Calculated properties

| compound | symmetry | system | method | remark | result |
|---|---|---|---|---|---|
| Ti–N bond cleavage in Ti(OH)<sub>3</sub>-NHTi(OH)<sub>3</sub> (a cluster model of an oxidized titanium nitride surface) by NH<sub>3</sub> in aqueous solution | - | with 3 extra explicit water molecules and 1 M etchant, route where the new group first attaches to the metal | r2SCAN-D4/SMD//B3LYP-D4 | this method missed its lab check; the change with temperature is unreliable; the metal has fewer neighbors than in many solids, so may react far more easily than its film; the metal may hold too few waters; ωB97M-V's barriers on metals are below measured ones; forms with a further bridge, which can be much lower, were left out | common logarithm of the transition-state theory (TST) rate per bond per second in 1 molar etchant at 80 °C 8.4 |
| p(2×2)-O on Ru(0001) at a quarter monolayer in hcp hollows | - | band of the skeletal bend at C bonded to three C, Pt and Ru (mixed with the skeletal bend at CH bonded to two C and Pt; Ru-C stretch of CH2 bonded to C and Ru; the 3rd highest in wavenumber of 4 such; one mode per cell) at the reacting site after the step Pt(MeCp)Me3 → C9H15Pt* + H* (Pt(MeCp)Me3 dissociates at a C-H bond of the ring's methyl), cell area 1.0 nm² | rev-vdW-DF2 | such values missed their lab check in r2SCAN+rVV10; the product may have lower forms | harmonic frequency 398 cm-1 |
| zinc(II) selenide | - | nitrogen-hydrogen pair (N<sub>Se</sub>–H<sub>i</sub>), most favourable atomic arrangement for each defect charge | DFT-r2SCAN | not checked against measurements | relaxation volume ΔV<sub>rel</sub> of the 0 charge state -11.5 Å3; dE_f/dε for biaxial strain in the (001) plane, tension positive, q = 0 39 meV/%; dE_f/dε for uniaxial stress ∥ [110] (ε > 0 in tension, q = 0, min. over orientations) 1 meV/%; highest slope of formation energy vs. tensile strain among defect orientations, uniaxial stress along [110], charge 0 38 meV/% |
| amorphous gallium zinc oxide with an atomic Ga:Zn ratio of 1:2 | - | O atom (neighbours Ga at 1.93 Å (which has 4 O), Ga at 1.97 Å (4 O), Zn at 2.05 Å (4 O), Ga at 2.08 Å (4 O); 2.69 Å from the defect) at an O vacancy (charge +2; the missing O was bonded to 2 Ga and 2 Zn; nearest metals Ga at 2.1 Å, Zn at 2.4 Å, Zn at 2.8 Å, Ga at 3.0 Å and Zn at 3.4 Å), 1 eV line broadening, absolute energy scale set by the measured peak of ZnO | r2SCAN with a full core hole | not checked against measurements; a learned potential made the glass; includes a lasting rearrangement of the glass | O K-edge absorption cross section at the 1st of 3 peaks 1.51 Mb; cross section at the 2nd of 3 maxima in the O K-edge NEXAFS 1.21 Mb; σ<sub>peak</sub> (O K-edge XAS, peak 3 of 3) 0.42 Mb |
| a shorted capacitor of tetragonal (P4mm) PbTiO3 (001) between NbO2-ended SrNbO3(001) electrodes | - | 17 cation planes thick, ending in PbO, cubic perovskite SrNbO3 strained to fit the film, started as one domain, polarity named as it started | r2SCAN+rVV10 | not checked against measurements | mean cation–anion relative polar displacement along the plane normal in the bulk 0.41 Å |
| oxygen vacancy in amorphous indium–gallium–magnesium oxide (In:Ga:Mg atomic ratio 1:1:1) | - | over 24 sampled electron-trap-capable sites, E<sub>C</sub> − E<sub>F</sub> = 0 eV | HISS | a learned potential made the glass; not checked against measurements | proportion of sites with equilibrium charge state 0 96 %; proportion of sites with equilibrium charge state +2 4 % |
| heavily doped CdTe (F-43m) with 1.56% substitution of Te by Cl ([Cl] = 2.3×10²⁰ cm⁻³) | - | periodically arranged neutral impurities, cell dimensions from r2SCAN+rVV10 for the undoped crystal, no spin-orbit interaction | DFT-r2SCAN | the same calculation in HSE06 missed its lab check | ΔE<sub>BM</sub> (pristine host, rigid-band model, equal electron density) 0.850 eV; optical effective mass of the undoped host in the rigid-band approximation at the same electron concentration 0.275 m_0; bare plasma energy for the same number of electrons in the rigid bands of the undoped host 1.06 eV |
| bare InP(110) | - | band of the symmetric N-C stretch of CH3 bonded to N (one mode per cell) at the reacting site after the step SiMe3(NMe2) → SiMe3* + NMe2*, 1.5 nm² cell | rev-vdW-DF2 | the product may have lower forms | bond length averaged over the stretching bonds 1.449 Å |
| gas-phase dissociative electron attachment e⁻ + GeMe3(NiPr2) → GeMe3⁻ + NiPr2 | - | - | r2SCAN-D4//ωB97X-D3(BJ) | not checked against measurements | thermodynamic threshold energy at 0 K 1.65 eV |
| amorphous 10:1:1 indium-gallium-zinc oxide | - | O atom (bonded to 3 In; 2.37 Å from the defect) at an O vacancy (charge +2; the missing O was bonded to 4 In; nearest metals In at 2.0 Å, In at 2.2 Å, In at 2.3 Å, In at 2.3 Å and Ga at 3.4 Å) | DFT-r2SCAN | such values missed their lab check; a learned potential made the glass | ¹⁷O quadrupole coupling constant (C_Q) 2.64 MHz; quadrupolar asymmetry 0.82 |
| W (bcc) sigma-5 (310)[001] symmetric tilt boundary containing Cl | - | area per solute atom of 0.79 nm² | RPBE | only its sign in r2SCAN was checked against measurements | change in ideal work of separation per segregant atom, Rice-Wang thermodynamic model, segregant at its most favourable site on either fracture surface (negative if embrittling) -5.39 eV |
| reactant complex of the gas-phase ligand exchange Cu(dmap)2 + AlCl3 → Cu(dmap)Cl + Al(dmap)Cl2 | - | doublet; dmap: 1-dimethylamino-2-propoxide | ωB97X-D3(BJ) | - | distance between the Al and O atoms that become bonded in the reaction 1.79 Å; Mayer bond order (MBO) of the Al–O bond created during the reaction 0.75 |
| HfO<sub>2</sub> (polar orthorhombic Pca2₁) doped with Nd on 6.25% of the cation sublattice and charge-balanced by vacancies on 1.56% of O sites | - | (111) layer under equibiaxial strain of 0%, one Hf<sub>30</sub>Nd<sub>2</sub>O<sub>63</sub> special quasi-random cell, domain-wall-free switching through Pbcm with oxygen displaced across the cation layers | DFT (LDA) | not checked against measurements | polarization switching barrier 153.3 meV per formula unit; relative energy of the reversed state (initial state = 0, dopants not redistributed) 4.2 meV per formula unit; ½ΔP on switching, c-axis component 66.3 μC cm⁻² |
| zirconium disilicide | Cmcm, #63 | free-standing [001] nanowire (d = 0.59 nm), 6 atoms/cell, cell formula Zr<sub>2</sub>Si<sub>4</sub> | RPBE on rescaled r2SCAN geometries | - | max. site magnetic moment 0.40 μ_B; minimum local magnetic moment (negative if antiparallel to the largest) 0.00 μ_B; sum of local magnetic moments per 6-atom cell 0.80 μ_B |
| Si(100)-(2×1):F with F–Si–Si–F dimers | - | surface F atom (bonded to Si of the adsorbate; 0.1 Å above the adsorbate-free surface's top heavy atom) beside reacted Si2H6 (split into H4Si (with no bond to the surface) and FH2Si (with F from the slab, on Si)), surface coverage 0.85 nm⁻² | r2SCAN+rVV10 | other products may be lower | substrate–adsorbate bond distance d(F–Si) 1.61 Å |
| sublimation Zn4(C4H10NO)4(Me)4(s) → Zn4(C4H10NO)4(Me)4(g) (C4H10NO has SMILES CCN([O-])CC) | - | crystalline molecular solid, P21/c symmetry, primitive-cell Z = 4 | r2SCAN-D4//rev-vdW-DF2 | the same calculation in rev-vdW-DF2 missed its lab check on differences between like compounds | sublimation energy excluding zero-point and thermal contributions 143.0 kJ/mol; molar enthalpy of sublimation at T = 298 K, taken as the electronic sublimation energy minus 2RT 138.0 kJ/mol; ΔE<sub>disp</sub> (D4 part of the static sublimation energy) 99.0 kJ/mol |
| wurtzite AlN | P63mc | Cr on Al's site, net spin 2 μB at charge +1 and 3 μB at charge 0 | HISS | such values missed their lab check | spectral width of the emission at T = 0 K (e⁻ capture, initial q = +1) 0.69 eV; emission FWHM at 0 K for hole capture in charge state 0 0.63 eV |
| ordered Mg<sub>0.5</sub>Zn<sub>0.5</sub>Se | P-4m2, #115 | bismuth at the magnesium position, alloy with ordered site occupancies | DD-RSH-CAM | a lower state may be missing | emission FWHM at room temperature for hole capture in charge state 0 0.49 eV |
| gas-phase dissociative ionization e⁻ + BMe2(StBu) → BMe(StBu) + CH3⁺ + 2 e⁻ | - | - | CCSD(T)//ωB97X-D3(BJ) | not checked against measurements | thermodynamic threshold energy at 0 K 13.97 eV |
| 4H-silicon carbide | - | silicon-fluorine pair (Si<sub>C</sub>–F<sub>i</sub>), 4H polytype, charge 0, spin 1/2, on the hexagonal site of C, about Cs symmetry, nucleus: Si with 4 C at 1.88 to 1.89 Å, 4.84 Å from the atom with the most spin | DFT-HSE06 | this charge is never the stable one; the isotropic part lacks core polarization | ²⁹Si isotropic hyperfine coupling constant -14.6 MHz; ²⁹Si anisotropic hyperfine parameter b (with A∥ = a + 2b) -2.93 MHz |
| ZnF<sub>2</sub> (bulk) | P42/mnm | etch reaction ZnF2(s) + 2 PEt3(g) → ZnF2(PEt3)2(g) | r2SCAN+rVV10 | - | overall reaction energy, normalized per atom removed 0.45 eV |
| gas-phase insertion Pt(MeCp)(CH3)3 + SiF2 → Pt(SiF2CH3)(MeCp)(CH3)2 | - | - | ωB97X-D3(BJ) | - | activation entropy ΔS‡ at 298 K and 1 bar for the singlet pathway from isolated reactants -191.3 J/(mol K); zero-point energy of the singlet transition state relative to the separated reactants 5.2 kJ/mol |
| amorphous indium zinc oxide with an atomic In:Zn ratio of 2:1 | - | Zn atom (bonded to 4 O; 2.73 Å from the defect) at interstitial H (charge -1; as H on metal; nearest metals Zn at 1.6 Å, Zn at 2.2 Å, Zn at 2.7 Å, In at 2.8 Å and Zn at 3.0 Å) | HSE06 on r2SCAN geometries | such values missed their lab check; a learned potential made the glass; usually not the lowest form at this charge; includes a lasting rearrangement of the glass | ⁶⁷Zn quadrupolar coupling constant C_Q 22.1 MHz |
| elementary step SiH<sub>2</sub>I<sub>2</sub>* → SiH<sub>2</sub>I* + I* on the Ir-precovered (19.1 per nm²) Si-terminated IrSi(011) surface, axes b < a < c | - | surface cell area 1.57 nm² | harmonic transition-state theory on rev-vdW-DF2 | this method missed its lab check on clean surfaces' barriers; the surface itself rearranges; the saddle is mainly another motion than the bond's breaking | log10 of the reactive sticking coefficient at 300 °C 0.0 |
| the gas-phase reaction Hf(MeCp)2(CH3)2 + Si(NH2)4 → Hf(MeCp)(CH3)2(NH2) + Si(NH2)3(cyclo[C(CH3)CHCHCHCH]) | - | second reactant: a molecular model of an amino group; surface modeled: silicon nitride | transition-state theory with Eckart tunneling on r2SCAN-D4//ωB97X-D3(BJ) | not checked against measurements; another of the model's groups binds in the highest saddle, which may lie too low | common logarithm of the high-pressure limiting rate coefficient in cm³ molecule⁻¹ s⁻¹ at 100 °C -39.9; common logarithm of the high-pressure limiting rate coefficient in cm³ molecule⁻¹ s⁻¹ at 200 °C -34.9; common logarithm of the high-pressure limiting rate coefficient in cm³ molecule⁻¹ s⁻¹ at 300 °C -31.7; common logarithm of the high-pressure limiting rate coefficient in cm³ molecule⁻¹ s⁻¹ at 400 °C -29.4 |
| (Zn, Ti) co-doped layered hexagonal AlN with 16.7% Zn and 16.7% Ti on the cation sites, layers held flat | - | Al<sub>32</sub>Zn<sub>8</sub>Ti<sub>8</sub>N<sub>48</sub> SQS supercell, one configuration, coherent with wurtzite (0001) at -3% biaxial strain | r2SCAN+rVV10 | not checked against measurements | lattice parameter a 3.069 Å; lattice parameter c 4.758 Å |
| the reaction NH3* → NH2* + H* on Mo(110) precovered with 2.3 acac per nm² | - | 1.75 nm² cell, acac: acetylacetonate | rev-vdW-DF2 | this method missed its lab check on clean surfaces' barriers; the layer has a lower arrangement that the search missed | reaction barrier measured from the adsorbed reactant 0.81 eV |
| MoO<sub>2</sub>Br on a tetragonal MoSi<sub>2</sub>(110) surface terminated by both Mo and Si atoms | - | - | optB88-vdW//rev-vdW-DF2 | the same calculation in rev-vdW-DF2 missed its lab check | surface binding energy of the adsorbate, E<sub>b</sub> (negative if bound) -4.61 eV; energy of formation from Mo(s), HBr(g), H<sub>2</sub>O(g) and H<sub>2</sub>(g) -3.21 eV |
| hydroxylated hexagonal La2O3(0001), with 10.0 OH per nm² | - | surface O atom (bonded to H and 2 La, and to In of the adsorbate; donating an H bond to O; 0.2 Å above the adsorbate-free surface's top heavy atom) beside the adsorbed product of the step O-H* + InMe3 → O-InMe2* + CH4, coverage 0.83 per nm² | r2SCAN ΔSCF on r2SCAN+rVV10 geometries | its lab check passed, but had no case like this; one of several forms of this termination; the surface is metastable, as it has a lower form; the substrate's O line converged slowly; the product may have lower forms | initial-state component of the O 1s binding energy shift with respect to the substrate line 1.27 eV |
| amorphous SiC:H with a hydrogen content of 42 at.% (simulation cell Si<sub>40</sub>C<sub>44</sub>H<sub>60</sub>) | - | reaction Si-CH3 + CH3OH → Si-OCH3 + CH4 of one molecule with one Si-CH3 bond, at a representative 1.89 Å Si–C bond, with the attacked Si coordinated by 4 C, and the leaving C by 3 H and 1 Si at 111°, 111° and 112° to that bond | r2SCAN+rVV10 | not checked against measurements; the glass is a bond-switching model | E(pre-reaction complex) − E(empty glass) − E(free molecule) 0.46 eV |
| Dy2O3 | Ia-3 | vanadium (V, which isn't a vacancy) on Dy's site, on the 24d site with 6 O neighbours at a mean 2.28 Å | DFT-HSE06 | - | distance between V and its nearest neighbor O in the +2 charge state 1.75 Å; off-center displacement of V (charge state +2) 0.22 Å; distance between V and its nearest neighbor O in the +1 charge state 1.86 Å; off-center displacement of V (charge state +1) 0.06 Å; distance between V and its nearest neighbor O in the 0 charge state 2.05 Å; off-center displacement of V (charge state 0) 0.02 Å |
| F-covered monoclinic HfO<sub>2</sub>(-111), 18.3 F atoms/nm² | - | reaction Hf(Me2amd)3* + F* → Hf vacancy + HfF(Me2amd)3(g) (Me2amd = N,N'-dimethylacetamidinate) at a top Hf atom (originally bonded to 6 F; already out on the surface, 6.3 Å from its lattice site), 1.31 nm² cell of a rebuilt version of the surface | ωB97M-V//r2SCAN+rVV10 | not checked against measurements; the surface has many rebuilt forms, and lower ones may exist; the surface is metastable, as it has a lower form | E<sub>des</sub>(etch product) 4.26 eV |